DFT results

* diffusion of the interstitial C along the coincidence interface of Si-terminated CoSi2(111) with bcc Ta(110), commensurate 5:8 supercell, rotated 24.7°, with Ta strained 0.5%/-1.5%: DFT (r2SCAN) (remark: this method missed its lab check; an idealized interface; the defect probably lies lower away from the interface; the defect's lowest form includes an antisite, and might come apart; some host atoms leave their sites in the lowest form) E_seg relative to the same defect in bulk CoSi2 (negative = bound) -3.02 eV
* diffusion of the Co self-interstitial along the coincidence interface of Si-terminated CoSi2(111) with N-terminated WC-type TaN(0001), 7:12 coincidence cell, rotation angle 10.9°, TaN strained by -2.2% and -2.2%: DFT (r2SCAN) (remark: this method missed its lab check; an idealized interface; not relaxed in its magnetic state; a lower structure may exist; the clean interface may be only metastable) E_seg relative to the same defect in bulk CoSi2 (negative = bound) -0.04 eV